Simulation summary

| crystal | symmetry | theory | theoretical density [g/cc] | ΔE vs. competing phases [meV atom⁻¹] | crystal binding energy relative to isolated atoms [eV/atom] | density of states at the Fermi level [per eV per atom] |
|---|---|---|---|---|---|---|
| Sr4Ti3TaO12 | No. 229 | r²SCAN | 5.87 | 2 | 6.57 | 0.20 |
| Ti4B2C2O | No. 187 | r²SCAN | 4.87 | 26 | 6.91 | 0.18 |
| ScPdHg2 | No. 225 | r²SCAN | 12.15 | 88 | 2.72 | 0.58 |
| Zr3Ti2Rh3 | P63/mcm | r²SCAN | 7.92 | 31 | 6.03 | 0.90 |